A15 W (311) surface, 5.9 Å thick by HSE06 → work function 4.46 eV; vs experiment: W (Im-3m): work function 4.55 eV ((311) face, 300 K, thermionic electron beam method)
LaCuNiGe₂ (100) surface (I4̄m2), 6.3 Å thick by GGA-PBEsol → work function 3.91 eV
AlSn₄ (001) surface (Ccce), 6.6 Å thick by LDA → work function 4.35 eV
Ba₈Pt₃Pd₂ (110) surface (C2/m), 22.9 Å thick by GGA-PBEsol (remark: doubtful: the differences between the cells may be largely numerical noise or rounding) → work function 2.27 eV
Nb₄Mo₃Cr (110) surface (P4/mmm), 9.0 Å thick by HSE06 → work function 4.48 eV
TiNb4Ge3 (I4/mcm), (101) surface, 11.2 Å film by HSE06 → work function 4.09 eV
ordered InP₀.₂As₀.₈ (100) surface (I4/mmm), 7.9 Å thick by GGA-PBEsol → work function 4.78 eV
PtNb₂Te₆ (C2/m), atomically thin sheet, number of layers: 2 by HSE06 → work function 4.83 eV
MgRhIn₂ (001) surface (Cmcm), 12.6 Å thick by HSE06 → work function 3.86 eV
Ca5Zn4Ga (P4/mmm), (101) surface, 14.2 Å film by r²SCAN+SOC → work function 3.20 eV
SrRhAuGa2 (P4/nmm), (110) surface, 8.7 Å film by MS-B86bl → work function 3.55 eV
MgSc5Zn4 (P4/mmm), (110) surface, 9.3 Å film by GGA-PBEsol → work function 3.71 eV
NiAu₂CuSn₂ (010) surface (Immm), 8.3 Å thick by SCAN+rVV10 → work function 4.71 eV
SrLa₄ (110) surface (I4/mmm), 7.8 Å thick by HSE06 → work function 2.70 eV
HfPt₂Au (110) surface (P4/mmm), 9.7 Å thick by r²SCAN+SOC → work function 4.84 eV
GaAlAsSb (010) surface (Cm), 8.0 Å thick by GGA-PBEsol → work function 4.63 eV
LuNiAl₂ (001) surface (Cmcm), 6.8 Å thick by BLYP → work function 3.35 eV
Ti₃NSe (110) surface (Cmcm), 6.1 Å thick by HSE06 → work function 3.56 eV
SrNiGe2 (Cmcm), (001) surface, 4.2 Å film by GGA-PBEsol → work function 3.36 eV
La₅Ag₄Cu (101) surface (P4/mmm), 3.6 Å thick by vdW-DF-cx → work function 2.48 eV
Ta2WCu (P4/mmm), (110) surface, 11.5 Å film by r²SCAN → work function 4.85 eV
HfSeTe, V_Se⁰ defect (site 2 of 3) in a sheet, cell size N_atoms = 27 by r²SCAN+D3(BJ) (remark: doubtful) → work function 4.51 eV
Ta₂CS₂, vanadium-on-tantalum substitution in a sheet, 1-in-14 replacement by r²SCAN+D3(BJ)-ATM (remark: doubtful) → work function 5.55 eV
La₆Co₂Pd (112̄0) surface (P3̄1m), 3.5 Å thick by r²SCAN+rVV10 → work function 2.76 eV